DFT results

Task: estimate the r2SCAN+rVV10 result for (Mg, V)-codoped AlN in the rocksalt structure (33.3% and 16.7% of cation sites, respectively) (cell and ions relaxed to zero stress, single Al24Mg16V8N48 SQS cell) (remark: the same calculation in HSE06 missed its lab check).
Answer: computed band gap (counting any defect levels) 0.9 eV

Task: estimate the DFT (r2SCAN) result for an Ir interstitial defect in hexagonal GaN (spin state with total moment 0 μB for defect charge +1 and 1 μB for defect charge 0) (remark: a lower electronic state was found; such values missed their lab check).
Answer: emission width at 0 K (hole capture at charge 0) 0.29 eV

Task: estimate the r2SCAN+rVV10//rev-vdW-DF2 result for breakdown of CHCHCH already adsorbed on molybdenum (110) into C2H2* and CH* (remark: the same calculation in rev-vdW-DF2 missed its lab check).
Answer: activation barrier from the adsorbed reactant 0.15 eV

Task: estimate the LC-ωPBE-D3(BJ)/SMD//B3LYP-D4 result for the attack of HF(aq) that breaks the Si–N bond of Si(NH2)2(OH)-NHSiH3 (a cluster representing silicon nitride) (associative attack at 1 molar etchant, with 3 more water molecules included explicitly) (remark: this method missed its lab check; the change with temperature is unreliable; probably overstates the barrier, as another protonated group would leave first; ωB97M-V's Si-N barriers are far below those from measured etch rates).
Answer: log10 of the Eyring rate per bond in s⁻¹ (80 °C, 1 mol/L of etchant) 4.9

Task: estimate the transition-state theory on optB88-vdW//r2SCAN+rVV10 result for aniline adsorbed on bare Rh(111) (0.99 nm² cell) (remark: not checked against measurements; its electronic state is in doubt; r2SCAN+rVV10's magnetism here may be an artefact).
Answer: Arrhenius activation energy of molecular desorption (250 °C) 2.60 eV, log10 of the rate constant of molecular desorption in s⁻¹ (150 °C) -11.1, log10 of the rate constant of molecular desorption in s⁻¹ (250 °C) -5.2, log10 of the rate constant of molecular desorption in s⁻¹ (350 °C) -1.2 and log10 of the rate constant of molecular desorption in s⁻¹ (450 °C) 1.7

Q: What does transition-state theory on rev-vdW-DF2//r2SCAN+rVV10 give for the reaction Ru(tmm)(CO)3 → Ru(tmm)(CO)2* + CO* (Ru(tmm)(CO)3 = tricarbonyl(trimethylenemethane)ruthenium) at a full inhibitor layer of butanethiol (bound by BuSH → C4H9S* + ½ H2; 5.6 per nm²) on bare TiN(100) (1.78 nm² cell, gas at 10 Pa) (remark: not checked against measurements; from a constrained structure, not a true saddle; its electronic state is in doubt; the inhibitors move aside, over an unknown barrier; the reference layer relaxed to a lower form; with estimated vibrations)?
A: The log10 of the rate constant of the reaction from the adsorbed state in s⁻¹ (250 °C) is -45.8.

Q: What does HSE06 on r2SCAN geometries give for 1/3[2-1-10](0001) slip in hexagonal SiC (space group P63mc) (n-type 4H, shuffle set, electron carrier density 10×10²⁰ e⁻/cm³) (remark: not checked against measurements)?
A: The unstable stacking fault energy (relaxed only along the normal) is 3944 mJ/m².

Task: estimate the r2SCAN-D4/SMD//B3LYP-D4 with 12 explicit outer waters result for the reaction [Cu(H2O)4]⁺ + C2H8N2 ⇌ [Cu(C2H8N2)(H2O)]⁺ + 3 H2O in water (ligand, in any protonation state: ethylenediamine) (remark: the same calculation in ωB97M-V/SMD missed its lab check; the method's mean absolute error on like measurements is 1.9 log units; a structure keeps a stray imaginary mode).
Answer: log10 of the binding constant at 25 °C 7.7

Q: What does DFT (PBEsol) give for Cr-alloyed W(110), with a top-layer Cr fraction of 0.25 (remark: the added element's arrangement is assumed)?
A: The work function is 4.8 eV.

Task: estimate the r2SCAN-D4//ωB97X-D3(BJ) result for the DEA reaction of an isolated W(OH) molecule yielding W⁻ and neutral OH (remark: not checked against measurements; includes a large, rough spin-orbit shift; a ground state's spin is unsure).
Answer: thermochemical threshold energy at 0 K 3.33 eV

Q: What does r2SCAN+rVV10 give for antipolar orthorhombic (Pbca) Hf0.5Zr0.5O2 with Ca on 3.12% of the cation sites and compensating vacancies on 1.56% of the O sites (clamped to the polar phase's (111) plane at -3% biaxial strain, in its own lowest orientation, one quasi-random Zr16Hf15CaO63 cell) (remark: not checked against measurements)?
A: The energy relative to the polar Pca21 film is -25.7 meV per formula unit.

Q: What does LAK on r2SCAN geometries give for a Zn atom (neighbours O at 1.92, 1.99, 2.01 and 2.25 Å; nearest metal Zn at 3.04 Å; 3.04 Å from the defect) at an O vacancy (charge +2; the missing O was bonded to 1 In, 1 Ga and 2 Zn; nearest metals Zn at 1.8 Å, Zn at 1.8 Å, Ga at 2.7 Å, In at 3.0 Å and Zn at 3.0 Å) in melt-quenched amorphous InGaZnO4 (quench rate 3 K/ps) (remark: such values missed their lab check; a learned potential made the glass; includes a lasting rearrangement of the glass)?
A: The quadrupole coupling C_Q of ⁶⁷Zn is 31.0 MHz and the field-gradient asymmetry η is 0.72.

Q: What does r2SCAN ΔSCF on HSE06 geometries give for the mean line of the regular O atoms inside the amorphous SiO2 in a stack of a-SiO2-coated a-InGaZnO4 (remark: one small model of the interface; includes this model's interface dipole)?
A: The core-level O 1s binding energy (from the valence band maximum of amorphous InGaZnO4, calibrated to one measured line) is 530.29 eV.

Task: estimate the optB88-vdW//rev-vdW-DF2 result for the dissociation of adsorbed CH2NH into adsorbed CHNH and H on the Hf/N-terminated HfN(100) surface (remark: not checked against measurements; the program warned about an electronic state).
Answer: reaction energy (each species adsorbed separately) 0.09 eV

Q: What does r2SCAN + dilute-defect thermodynamics give for tetragonal Al3V (space group I4/mmm) (D0_22 structure, 0.2 at.% excess Al) (remark: this method missed its lab check on diffusion in compounds; a lower path may exist; uses lower magnetic states in which it wasn't relaxed)?
A: The effective activation energy at 300 °C of diffusion by the divacancy, formation plus migration (in the basal plane) is 4.09 eV and the effective activation energy at 300 °C of diffusion by the V interstitial, formation plus migration (in the basal plane) is 7.82 eV.

Task: estimate the r2SCAN+rVV10 result for the reaction Si-OH + HF → Si-F + H2O of one molecule with one Si-OH bond in OH-containing amorphous SiO2 (OH/Si molar ratio 1/6, cell composition Si36O75H6) (one typical bond, r(Si–O) = 1.61 Å, CN(attacked Si) = 4 O, CN(leaving O) = 1 H + 1 Si, θ at O = 127° relative to the bond) (remark: barely checked against measurements; the glass is a bond-switching model; probably about 0.2 eV too low, to judge by coupled cluster on molecules; the highest of 2 saddles).
Answer: transition-state energy (relative to the free gas and the empty glass) 0.59 eV and activation barrier (from the molecule's lowest state beside the bond) 1.14 eV